Computed values

With rev-vdW-DF2, we obtain for Ti-for-W substitution in a freestanding 2H-phase WS$_2$ monolayer (remark: depends on the cell's size; such values missed their lab check) a (+1/0) thermodynamic transition level above the valence band edge of -0.25 eV, a donor ionization energy (+1/0) of 2.11 eV and a (+1/0) transition level referenced to vacuum of -6.18 eV.